Computed values

Formula	Space group	Case	Functional	Calculated band gap [eV]
WCrFeAl	F-43m	(110) surface, 6.2 Å film	PBEsol+DMFT	0.0